Calculated properties

When a zirconium-for-lutetium substitution in La₂LuScO₆ in P6̄m2 (1 in 4) is calculated with r²SCAN, the cell parameter a is 3.785 Å, the c-axis length is 12.53 Å, the average distance from the impurity site to the 5 nearest atoms is 2.082 Å and the volume change per atom is -0.433 %.